Computed values

ordered Ga0.875Al0.125As (space group F-43m, No. 216), Au on the Ga site (Au_Ga), alloy with ordered site occupancy, 4a crystallographic site with 4 adjacent arsenic atoms, 2.46 Å away on average / DD-RSH-CAM (remark: this charge state isn't settled) / distance from the Au atom to its nearest neighbour, As (charge -2) 2.46 Å / displacement of the Au atom from the lattice site (charge -2) 0.05 Å
fourth transition state in the aqueous cleavage of the Si-Si bond of Si(SiH3)2F-SiH3 (a cluster model of silicon) by NH2O⁻, 3 further explicit waters, etchant at 1 mol/L, associative path; at this point: H transfer / ωB97M-V/SMD//B3LYP-D4 / intrinsic atomic orbital charge on the central Si 1.14 e / intrinsic atomic orbital charge on the leaving Si -0.06 e
clean Mo(110) surface, band of the rock of CH3 bonded to Al (mixed with the rock of CH3 bonded to Al and Mo; the higher in wavenumber of 2 such; one mode per cell) at the reacting site after the step AlHMe2 → AlMe2* + H*, computational cell 1.1 nm² in area / rev-vdW-DF2 (remark: not checked against measurements; the product may have lower forms) / infrared intensity (per cell, field normal to the surface) 12 km/mol
AlN in the flat-layer P6_3/mmc-type hexagonal structure (planarity imposed), with Mg on 16.7% and Si on 16.7% of cation sites, in-plane lattice fixed to that of wurtzite (0001) at +2% biaxial strain, one Al32Mg8Si8N48 special quasirandom structure / r2SCAN+rVV10 / mean Bader charge of Al 2.53 e / mean Bader charge of Mg 1.70 e / mean Bader charge of Si 3.17 e / mean Bader charge of N -2.50 e
bare TiN (100) substrate, C atom (in C4H13N2Si; bonded to 3 H and N; one of 4 alike) of the adsorbed product of the step SiH(NMe2)3 → SiH(NMe2)2* + NMe2*, adsorbate coverage of 0.86 per nm² / PBEsol ΔSCF on r2SCAN+rVV10 geometries (remark: not checked against measurements; the program warned about the relaxation's electronic state; the product may have lower forms; the hole is probably overscreened in this small cell; a charge-transfer final state, so the main line may lie higher) / core-level C 1s binding-energy shift (relative to C bonded to 3 H and N in gaseous SiH(NMe2)3, after adding the adsorbate-free surface's work function) -1.56 eV
alpha-cristobalite SiO2 (101) surface carrying 4.9 × 10¹⁴ single silanols/cm², band of the Hf-N stretch of NH2 bonded to Hf (mixed with the rock of NH2 bonded to Hf; one mode per cell) at the reacting site after the step O-HfI3* + NH3 → O-HfI2(NH2)* + HI (earlier: HfI4 binds at O-H and loses I as HI), computational cell 1.6 nm² in area / GGA-PBEsol (remark: not checked against measurements; another conformer than in r2SCAN+rVV10; the product may have lower forms; rough, from few k-points) / infrared intensity (per cell, summed over both in-plane directions) 63 km/mol
amorphous In-Ga-Zn oxide (In:Ga:Zn = 1:2:1), Ga atom (with a share of the trapped electrons; neighbours O at 1.88, 1.92 and 1.98 Å; nearest metal Ga at 2.47 Å; 1.63 Å from the defect) at an O vacancy (charge 0; the missing O was bonded to 1 In and 2 Ga; nearest metals Ga at 1.6 Å, Ga at 1.6 Å, In at 2.9 Å, Ga at 3.1 Å and Zn at 3.1 Å) / r²SCAN (remark: such values missed their lab check; a learned potential made the glass) / quadrupole coupling C_Q of ⁷¹Ga -27.3 MHz / field-gradient asymmetry η 0.86
Pt(111) clean surface, reaction Cu(acac)2 → Cu(acac)* + acac* (dissociative adsorption), slab model with a 1.07 nm² lateral cell / r2SCAN+rVV10 (remark: crowded by its periodic images; its electronic state is in doubt; the saddle covers only a later part of the step) / zero-point correction to the activation barrier (from the adsorbed state) -0.03 eV / zero-point correction to the transition-state energy (relative to the separated reactants) -0.05 eV
amorphous In-Ga-Zn-O (In:Ga:Zn = 1:4:1), Ga atom (bonded to 4 O at 1.83 to 1.95 Å) (the 2nd highest in coupling of 3 such), quenched structure 7, no defects / r²SCAN (remark: such values missed their lab check; a learned potential made the glass) / quadrupole coupling C_Q of ⁷¹Ga 19.3 MHz / field-gradient asymmetry η 0.53
one Sc atom filling a monovacancy 4.5 Å beneath the Pd(111) surface / BEEF-vdW on rescaled rev-vdW-DF2 geometries (remark: the same calculation in rev-vdW-DF2 missed its lab check on pure metals) / substitution energy (Sc taken from solid Sc, Pd returned to solid Pd) -3.76 eV
organosilicate glass (SiCOH) with one methyl group to three Si (modelled as Si30C10O55H30), reaction Si-O + CH3OH → Si-OCH3 + H-O of one molecule with one Si-O bond, at one 1.63 Å bond picked for a low transition state, with the attacked Si bonded to 4 O, and the leaving O to 2 Si at an angle of 126° to the bond, at the transition state / r2SCAN+rVV10 (remark: the glass is a bond-switching model) / imaginary wavenumber with the rest of the glass held still 794 cm-1 / distance from the attacked Si to the leaving O 1.99 Å / distance from the attacked Si to the molecule's O 1.75 Å / distance from the molecule's O to the transferred H 1.14 Å / distance from the leaving O to the transferred H 1.28 Å
(-111)-oriented monoclinic HfO2 with a hydroxylated surface holding 2.3 terminal OH, 2.3 bridged OH and 2.3 H2O per square nanometre, C atom (bonded to 2 O and C) of intact adsorbed acetic acid, adsorbate coverage of 0.76 per nm² / r2SCAN ΔSCF on r2SCAN+rVV10 geometries (remark: not checked against measurements; at best metastable, as a reacted form is lower) / initial-state part of the C 1s shift (relative to C bonded to 2 O and C in gaseous AcOH) 0.77 eV
ZrN (space group Fm-3m, No. 225), uniaxial strain ⊥ (111), zero transverse strain / r²SCAN (remark: not checked against measurements; approximate; only a few wavevectors were tested) / true stress at the first instability (by a soft phonon) 51.7 GPa / engineering tensile strain at the first instability 16.2 %
Gd,Si-codoped t-Hf0.5Zr0.5O2 (P42/nmc) with 6.25% Gd and 3.12% Si on the cation sublattice and 1.56% of O sites vacant for charge compensation, fully relaxed Zr15Hf14Gd2SiO63 supercell, one special quasi-random structure / HSE (remark: the same calculation in r2SCAN+rVV10 missed its lab check) / mean static permittivity (at fixed strain) 36.9 / lowest principal static permittivity (at fixed strain) 20.5 / middle principal static permittivity (at fixed strain) 41.8 / highest principal static permittivity (at fixed strain) 48.5
La2O3(0001) (hexagonal, hydroxylated, 10.0 OH/nm²), surface O atom (bonded to 2 La, and to Ta of the adsorbate; 0.1 Å above the adsorbate-free surface's top heavy atom) beside the adsorbed product of the step O-H* + Ta(NMe2)5 → O-Ta(NMe2)4* + HNMe2, adsorbate coverage of 0.83 per nm² / r2SCAN ΔSCF on r2SCAN+rVV10 geometries (remark: its lab check passed, but had no case like this; one of several forms of this termination; the surface is metastable, as it has a lower form; the product may have lower forms; a little less sure, as it converged slowly) / core-level O 1s binding energy (from the vacuum level of the adsorbate-free surface, calibrated to one measured line) 532.84 eV
clean Ti(0001) surface, surface Ti atom (bonded to 9 Ti, and to O of the adsorbate; level with the adsorbate-free surface's top heavy atom; one of 6 alike) beside reacted RuO4 (split into ORu (on Ti) and 3 × O (on Ti)), adsorbate coverage of 0.84 per nm² / PBEsol ΔSCF on r2SCAN+rVV10 geometries (remark: its lab check passed, but had no case like this; other products may be lower) / core-level Ti 2p3/2 binding energy (from the Fermi level, calibrated to one measured line) 453.88 eV / core-level Ti 2p3/2 binding-energy shift (relative to the substrate's own line) 0.14 eV
rutile SnO2 (space group P42/mnm, No. 136), Cr on the Sn site (Cr_Sn), charge -1, spin 3/2, about D2h symmetry, nucleus: Sn with 6 O at 2.04 to 2.09 Å, 3.68 Å from the atom with the most spin, mean of 4 alike / HSE (remark: the isotropic part lacks core polarization) / principal ¹¹⁹Sn hyperfine value (smallest in size) -17.6 MHz / principal ¹¹⁹Sn hyperfine value (middle in size) -18.0 MHz / principal ¹¹⁹Sn hyperfine value (largest in size) -21.0 MHz
unterminated a-Al2O3 slab, etch step (*Br)(*O)(*OH)2AlBr2 → the surface without it + AlBr3(g) (AlBr3 leaving; once the site has reacted with 3 HBr), at the Al that starts bonded to O at 1.86, O at 1.92, O at 1.96, Br at 2.42, Br at 2.60 and Br at 2.65 Å, whose 1.92 Å bond breaks, whose 1.86 Å bond breaks, whose 1.96 Å bond breaks, 1.11 nm² cell / rev-vdW-DF2//r2SCAN+rVV10 (remark: not checked against measurements; one patch of a glass that a learned potential made) / reaction energy (to the separated products) 2.49 eV
TiSi2 (space group Fddd, No. 70), B–vacancy complex (B_i–v_Ti), in a hole beside the vacant site, with a the shortest axis and c the longest / LAK + defect scattering theory (remark: not checked against measurements; another form has nearly the same energy) / residual resistivity in the dilute limit (averaged over directions) 34.3 μΩ cm per at.%
amorphous In-Ga-Zn-O (In:Ga:Zn = 4:1:1), In atom (bonded to 6 O; 3.64 Å from the defect) at an O vacancy holding one H (charge -1; as H on metal; the missing O was bonded to 3 In and 1 Zn; nearest metals In at 1.9 Å, Zn at 2.2 Å, In at 2.3 Å, In at 2.5 Å and Ga at 3.2 Å) / LAK on r2SCAN geometries (remark: such values missed their lab check, which had only other elements; a learned potential made the glass; it may ionize in a larger cell; metals trap two of the electrons, and in HSE06 such forms are almost never as stable as charge +1) / quadrupole coupling C_Q of ¹¹⁵In 290 MHz
solid Mn(C14H23)2 (C14H23 has SMILES CC(C)c1cc(C(C)C)c(C(C)C)[cH-]1), crystalline molecular solid, P-1 symmetry, primitive-cell Z = 1 / r2SCAN-D4//rev-vdW-DF2 (remark: the same calculation in rev-vdW-DF2 missed its lab check on differences between like compounds; melting and decomposition are ignored; this method overstates metal-organics' vapor pressures, on average over tenfold) / log10 of the vapor pressure in Pa (25 °C) -3.5 / log10 of the vapor pressure in Pa (150 °C) 2.9 / log10 of the vapor pressure in Pa (200 °C) 4.4 / log10 of the vapor pressure in Pa (250 °C) 5.7 / sublimation temperature at a vapor pressure of 1 Torr 404 K
amorphous In-Ga-Zn-O (In:Ga:Zn = 3:1:1), metal with a share of the trapped electrons at an O vacancy holding one H (charge -1; with two electrons trapped on metals) / LAK ΔSCF on r2SCAN geometries (remark: not checked against measurements; a learned potential made the glass; most sites may ionize in a larger cell; some sites include a lasting rearrangement of the glass; most sites are probably less stable than at charge +1) / scatter (1σ) of the core-level In 3d binding-energy shift (over 33 sites where that is In) 0.24 eV / scatter (1σ) of the core-level Zn 2p binding-energy shift (over 5 sites where that is Zn) 0.17 eV
PtAl2 (space group Fm-3m), Cu migration by the vacancy mechanism, on Al's site, paired with a vacancy of Al / RPBE on r2SCAN geometries (remark: not checked against measurements) / solute-vacancy binding energy (positive if they attract) -0.02 eV
wurtzite ZnO (space group P63mc, No. 186), Cr on the Zn site (Cr_Zn), charge +1, spin 3/2, about Cs symmetry, nucleus: Zn with 4 O at 1.95 to 1.99 Å, 3.32 Å from the atom with the most spin, mean of 2 alike / DD-PBE0 on HSE06 geometries (remark: the isotropic part lacks core polarization) / isotropic ⁶⁷Zn hyperfine coupling a 3.18 MHz / axial ⁶⁷Zn hyperfine coupling b (A∥ = a + 2b) 0.23 MHz
interstitial Mo in amorphous As2Se3, charge +2, Fermi level at the gap centre, ⟨lowest-energy site⟩ averaged over the simulation cells / HSE06 on r2SCAN geometries (remark: not checked against measurements; a learned potential made the glass; the guest binds to a flaw of the glass in some cells) / solution energy (against a free Mo atom) -4.88 eV
clean Al(100) surface, one impact of a neutral 50 eV Ar atom, normal incidence, aimed 0.1 Å from the topmost Al atom, impact parameters 0.10 Å to top-layer Al and 1.90 Å to Al lying 2.1 Å below the top, slab temperature 0 K / r2SCAN molecular dynamics (remark: the slab is thin for this impact; one trajectory, not a mean) / kinetic energy of the atoms that stay (at the run's end, after 319 fs) 2.77 eV / gain in potential energy (at the run's end, after 319 fs) 5.59 eV / energy carried off by the damping that stands for the surrounding solid (at the run's end, after 319 fs) 39.03 eV
amorphous InGaZnO4 surface with 6.9 OH groups per nm², band of the O-H stretch of hydrogen-bonded OH bonded to Ga and In (one mode per cell) at the reacting site before the step O-SiH2(NHtBu)* + H2O → O-SiH2(OH)* + tBuNH2 (earlier: SiH2(NHtBu)2 binds at O-H and loses NHtBu as tBuNH2), computational cell 1.2 nm² in area / r2SCAN+rVV10 (remark: not checked against measurements; one small patch, and a learned potential made the glass) / infrared intensity (per cell, field normal to the surface) 180 km/mol
inward diffusion of S at the Ru(10-11) surface, 1.5 S atoms/nm², from its most stable site on the surface to that 2.15 to 4.3 Å deep / rev-vdW-DF2 + harmonic transition-state theory (remark: not checked against measurements; the saddle leads to a state with a displaced host atom) / log10 of the rate constant in s⁻¹ (200 °C) -51.8 / log10 of the rate constant in s⁻¹ (300 °C) -40.6 / log10 of the rate constant in s⁻¹ (400 °C) -32.7
amorphous Si28B24N54C8H10 cell representing SiBCN with 8 at.% H, reaction B-C + HBr → B-Br + H-C of one molecule with one B-C bond, at one 1.65 Å bond picked as typical, with the attacked B bonded to 2 N and 1 C, and the leaving C to 3 B and 1 Si at angles of 103°, 113° and 117° to the bond, in the product / r2SCAN+rVV10 (remark: the glass is a bond-switching model; the molecule splits at another bond first) / Bader charge of the attacked B 2.10 e / Bader charge of the leaving C -2.01 e / Bader charge of the molecule's Br -0.62 e / Bader charge of the transferred H -0.07 e
regular C-C bond with 2 added H atoms near the SiO2/4H-SiC polar-face interface, model 4, 1.1 Å inside 4H-SiC from interface 1, SiO2/4H-SiC on the (0001) Si face / HISS (remark: one site in one model; the passivant doesn't stay bonded at the defect; its depth differs with its charge; not checked against measurements) / binding energy (positive if bound) relative to 2 free H atoms (Fermi level at the VBM of 4H-SiC) 6.26 eV
4H-SiC, As–Cl complex (As_Si–Cl_C), global-minimum configuration found for each charge state / r²SCAN (remark: not checked against measurements) / relaxation volume (charge 0) 17.0 Å³ / slope of the formation energy with tensile biaxial strain in the (001) plane (charge 0) -430 meV/% / slope of the formation energy with tensile strain under uniaxial stress along [100] (charge 0, minimum over orientations) -188 meV/% / slope of the formation energy with tensile strain under uniaxial stress along [100] (charge 0, maximum over orientations) -140 meV/%
Zr(CH3C(CH2)CH3)F3 adsorbed on Al-terminated D023-ZrAl3(110) / rev-vdW-DF2 (remark: this method missed its lab check) / formation energy (against Zr(s), CH4(g), HF(g) and H2(g)) -4.08 eV